[ωB97M-V/SMD//B3LYP-D4] Zr(OH)F2–OZr(OH)3 in an aqueous environment, bond at the dash intact, prior to any attack: Wiberg bond order between the central Zr and the leaving O = 0.98, IAO charge on the central Zr atom = 1.95 e, IAO atomic charge on the departing O atom = -0.83 e, orbital energy of the HOMO = -11.079 eV, orbital energy of the possibly diffuse LUMO = 0.494 eV
[ωB97M-V/SMD//B3LYP-D4] second intermediate in the aqueous cleavage of the Zr-O bond of Zr(OH)3-OZr(OH)3 (a cluster model of ZrO2) by acetic acid, 3 further explicit waters, etchant at 1 mol/L, a path on which the metal first binds the new group; at this point: with the bond whole and a new group other than water on the metal: Wiberg bond order between the central Zr and the leaving O = 0.20, IAO charge on the central Zr atom = 1.73 e, IAO atomic charge on the departing O atom = -0.70 e